DFT results

C17Fe5PtO16 (P-1) by HSE06+D3 => atomic volume 14.9 Å³ per atom
Sr2AuAsO6 (C2/m, no. 12), -1.5% isotropic strain within the (010) plane by HSE06 hybrid DFT => atomic volume 12.9 Å³ per atom
BaZrPd2Sb2 (P-3m1, no. 164), +1.5% isotropic strain within the (0001) plane by r2SCAN meta-GGA => atomic volume 25.4 Å³ per atom
InGa3PBi3 (Pmm2, no. 25) by vdW-DF-C09 => atomic volume 30.4 Å³ per atom
Ca2GeS4 (P21/m), +2.4% uniaxial strain along [001] by r2SCAN meta-GGA => atomic volume 23.3 Å³ per atom
CaCe3Se4 (Cmmm, no. 65) by r2SCAN meta-GGA (remark: doubtful) => atomic volume 27.2 Å³ per atom
BaCaAl4O8 (Pm, no. 6), -2.25% isotropic strain within the (100) plane by SCAN => atomic volume 10.9 Å³ per atom
TiMnAu6 (C2/m, no. 12) by BEEF-vdW => atomic volume 17.8 Å³ per atom